parallel bilayer of InSe with its upper layer shifted 1/6 of the cell's long diagonal from AbbA AbbA stacking, at -4% biaxial strain, sites lettered from the bottom, anions in capitals, AbbA BccB is at 1/3 / r2SCAN+rVV10 (remark: not checked against measurements) / E − E(AbbA BccB) 43.79 meV per unit cell / interlayer spacing d (between the facing atomic planes) 3.561 angstrom / electrostatic potential difference (vacuum above minus vacuum below) -0.6 mV
pristine surface of amorphous InGaZnO₄, surface Ga atom (bonded to 5 O; 4.1 Å below the adsorbate-free surface's top heavy atom) beside reacted GaMe3 (split into C2H6Ga (on O) and CH3 (on Ga)), coverage 0.86 per nm² / r2SCAN+rVV10 (remark: one small patch, and a learned potential made the glass; other products may be lower) / minimum bond distance r_min(Ga–O) 1.87 angstrom / longest Ga-O bond distance 2.08 angstrom
α-quartz O₂Si, complex formed by a C substitutional on O and a P substitutional on Si, charge 0, spin 1/2, about C1 symmetry, nucleus: P with 3 O at 1.57 to 1.58 Å and 1 C at 1.64 Å, part of the defect, 1.64 Å from the atom with the most spin / DD-PBE0 on HSE06 geometries (remark: the isotropic part lacks core polarization) / A_iso(³¹P) -121 MHz / b(³¹P) (A∥ = a + 2b) 14.2 MHz
AlIr in Pm3̄m, free-standing (111) nanofilm (thickness 1.12 nm), 13 atomic layers, both faces Al-terminated, 300 K, current along [10-1] / PBEsol on rescaled r2SCAN geometries (remark: not checked against measurements) / width-normalised Sharvin conductance GSh/W 7.53 G₀/nm / G_ballistic/A 0.520 ×10¹⁵ S/m² / bulk-normalized ballistic conductance per area 1.62 / conductivity normalised by its bulk value at the same constant τ 1.23
gas-phase dissociation SiBr(OMe)2 → SiBr(OMe) + OCH3 / ωB97M-V//ωB97X-D3(BJ) (remark: not checked against measurements) / bond dissociation energy at 0 K 2.68 eV
dissociation of adsorbed SiClI₂ into SiClI* and I* on Si-terminated NbSi₂(101̄2) / rev-vdW-DF2 (remark: not checked against measurements) / reaction energy with each species adsorbed separately -0.51 eV
surface step RhO(acac)* → RhO* + acac* on the Rh(111) surface, acac: acetylacetonate / rev-vdW-DF2 (remark: this method puts whole depositions too far uphill) / reaction energy with each species adsorbed separately 0.71 eV
the reaction SiBr2N(CH3)2* → N(CH3)2* + SiBr2* on Si-terminated C54-TiSi2(111) / harmonic transition-state theory on RPBE//rev-vdW-DF2 / log10 k_fwd (s⁻¹) at 200 °C 8.5 / log10 k_fwd (s⁻¹) at 300 °C 9.4 / log10 k_fwd (s⁻¹) at 400 °C 10.1 / log10 of the backward rate constant in site⁻¹ s⁻¹ at 300 °C and unit coverages 11.6
monoclinic HfO₂ (P21/c) alloyed with Si at 6.25% of the metal sites, clamped to the polar phase's (001) plane at -1% biaxial strain, in its own lowest orientation, one quasi-random Hf30Si2O64 cell / HSE06 on r2SCAN+rVV10 geometries (remark: not checked against measurements; the monoclinic phase is strongly distorted) / ΔE relative to the polar Pca2_1 film -49.8 meV per formula unit
gaseous TiF4(thf), name: tetrafluoro(tetrahydrofuran)titanium / ωB97X-D3(BJ) / charge on the Ti atom from Hirshfeld population analysis (HPA) 0.69 e / min. signed Hirshfeld charge on one F atom -0.24 e / most positive stockholder (Hirshfeld) charge of any F atom -0.23 e / Hirshfeld charge on the tetrahydrofuran ligand 0.25 e
the reaction CNH* → CN* + H* on Mo/Si-terminated tetragonal MoSi2(110) / harmonic transition-state theory on RPBE//rev-vdW-DF2 / log10 k_fwd (s⁻¹) at 200 °C 3.0 / log10 k_fwd (s⁻¹) at 300 °C 4.9 / log10 k_fwd (s⁻¹) at 400 °C 6.3 / log10 of the backward rate constant in site⁻¹ s⁻¹ at 300 °C and unit coverages 6.5
Al₀.₇₅Sc₀.₂₅N (wurtzite), Mg content 8.33% and Ti content 8.33% of cation sites, stress-free, one quasi-random Al28Sc12Ti4Mg4N48 cell / HSE (remark: the same calculation in r2SCAN+rVV10 missed its lab check) / thickness-mode electromechanical coupling coefficient kt² 21.3 %
CH3CCHCCH3 adsorbed on Co/Si-terminated CoSi2(110) / r2SCAN+rVV10//rev-vdW-DF2 (remark: the same calculation in rev-vdW-DF2 missed its lab check) / formation energy relative to CH₄(g) and H₂(g) 3.66 eV
gas-phase reaction InMe2(Me-amd) → InMe2 + Me-amd, Me-amd: N,N'-dimethylacetamidinato / PBE0-D3(BJ) / d_min(In-N) to the leaving ligand in the reactant 2.226 angstrom / longest In-N bond length to the leaving ligand in the reactant 2.229 angstrom / total WMBO to the leaving ligand 0.94 / Σq_Bader over the atoms of the leaving ligand, reactant state -0.61 e / non-ZPE-corrected dissociation energy to fragments in their unrelaxed geometries 380 kJ mol⁻¹
Mo₃Si in Pm3̄n, H bound to the Si vacancy / r2SCAN+rVV10 on rescaled r2SCAN geometries (remark: not checked against measurements) / common logarithm of the vacancy content per matrix atom that puts half of the H in H–vacancy complexes at 100 °C -21.2 / common logarithm of the vacancy content per matrix atom that puts half of the H in H–vacancy complexes at 400 °C -12.1 / common logarithm of the vacancy content per matrix atom that puts half of the H in H–vacancy complexes at 800 °C -7.8
Si, substitutional Co atom, neutral, 1 unpaired electron / HSE06 (partly with r2SCAN force constants) + T-matrix and Boltzmann transport (remark: the same calculation in r2SCAN missed its lab check; leaves out scattering by the defect's spin or reorientation; rough, as it's largely extrapolated to long waves; rough, as its electronic state depends on the k-points) / phonon thermal conductivity at 300 K and a defect density of 1 × 10²¹ cm⁻³ 13.6 W m⁻¹ K⁻¹
gaseous ZnMe2(py), name: dimethyl(pyridine)zinc / ωB97M-V//ωB97X-D3(BJ) / C 2p character of the excess-electron orbital in the relaxed anion 70 % / N 2p character of the excess-electron orbital in the relaxed anion 25 % / fraction of the excess-electron orbital not spanned by the occupied free-atom shells at the anion equilibrium geometry 5 % / r.m.s. radius of the attached electron's orbital in the geometry-optimised anion 2.0 angstrom
HCO on the mixed nitrogen/titanium-terminated TiN (100) surface / RPBE//rev-vdW-DF2 (remark: the same calculation in rev-vdW-DF2 missed its lab check) / ΔE_form with CH₄, H₂O and H₂ gases as the energy reference 2.51 eV
Ta at the Σ11 (113)[1-10] symmetric tilt grain boundary in bcc Mo, substituting on the most compressed Mo site, one solute atom per 0.99 nm² / r²SCAN (remark: this method missed its lab check) / segregation energy relative to a substitutional site in bulk Mo (negative = favorable segregation) 0.46 eV
monoclinic HfO₂, H interstitial, charge -1, no free-carrier scattering, 1e20 defects/cm³, averaged over directions / PBEsol (partly with r2SCAN force constants) + T-matrix and Boltzmann transport (remark: the same calculation in r2SCAN missed its lab check on dopants that give free carriers; the defect's scattering is probably a little low; the host's anharmonic force constants fit less well than usual) / lattice thermal conductivity κL at 300 K for a boundary mean free path of 20 nm 4.86 W m⁻¹ K⁻¹ / lattice thermal conductivity κL at 300 K for a boundary mean free path of 100 nm 7.40 W m⁻¹ K⁻¹ / lattice thermal conductivity κL at 300 K for a boundary mean free path of 1000 nm 10.2 W m⁻¹ K⁻¹
HfO₄Zr in Pc, complex formed by an Al substitutional on Hf and an O vacancy, polar orthorhombic phase, Hf and Zr in alternate (001) planes, charge +2, spin 1/2, on the O site with 2 Hf and 2 Zr at a mean 2.19 Å, about C1 symmetry, nucleus: O with 1 Al at 1.94 Å, 1 Zr at 2.36 Å and 1 Hf at 2.50 Å, with the most spin / HSE / isotropic ¹⁷O HFCC -47.3 MHz / axial component of the ¹⁷O hyperfine tensor, (A∥ − A_iso)/2 -116 MHz / ¹⁷O NQCC -12.5 MHz / nuclear quadrupole coupling asymmetry η 0.30 / N↑ − N↓ in the atom's Voronoi cell 0.763 electrons / local s-channel spin population (PAW-sphere projection) 0.012 electrons
RhSi in Pnma, free-standing 0.62 nm diameter [001] nanowire, 14 atoms per repeat, as Rh7Si7 / RPBE on rescaled r2SCAN geometries (remark: not checked against measurements) / E − E_bulk per atom at 0 K 1.000 eV per atom / excess energy per unit nominal surface area at 0 K 1.77 J m⁻²
amorphous 4:1:1 indium-gallium-zinc oxide, O atom (bonded to 3 In; 3.52 Å from the defect) at an O vacancy (charge 0; the missing O was bonded to 3 In; nearest metals In at 1.5 Å, In at 1.9 Å, In at 2.9 Å, In at 3.5 Å and In at 3.7 Å) / r²SCAN (remark: not checked against measurements; a learned potential made the glass; the structure isn't a minimum in HSE06; with the core hole its sign may differ) / O 1s BE shift (initial state only) vs. mean O BE of the defect-free film -0.46 eV / initial-state O 1s core-level shift (CLS) from the same atom's binding energy in the pristine structure -0.06 eV
short-circuited Pt/PbTiO₃/Pt heterostructure (tetragonal P4mm film, all layers (001)-oriented), 17 cation planes thick, ending in PbO, fcc Pt strained to fit the film, abrupt single-domain model, planes counted from the interface that the polarization points away from / r2SCAN+rVV10 (remark: not checked against measurements) / out-of-plane polar off-centering of cations relative to anions in cation plane 13 0.45 angstrom / out-of-plane polar off-centering of cations relative to anions in cation plane 14 0.33 angstrom / out-of-plane polar off-centering of cations relative to anions in cation plane 15 0.46 angstrom / out-of-plane polar off-centering of cations relative to anions in cation plane 16 0.33 angstrom / out-of-plane polar off-centering of cations relative to anions in cation plane 17 0.47 angstrom